DFT results

According to MEAM (force field), the V-Ni compound VNi5 [Cmmm, No. 65] (+3% [001] uniaxial strain, lateral dimensions fixed) (remark: doubtful: it relaxed to a cell whose proportions differ from the given one's by over 8%) has an E_strained − E_unstrained of 10.58 meV atom⁻¹ and a uniaxial stress (tension positive) of 8.701 GPa.
According to PET-OMat-S (machine-learned potential), the Nd-Ni-Al compound NdNiAl2 [Cmcm, No. 63] (+2% [001] uniaxial strain, lateral dimensions fixed) has an E_strained − E_unstrained of 3.093 meV atom⁻¹ and a uniaxial stress (tension positive) of 2.569 GPa.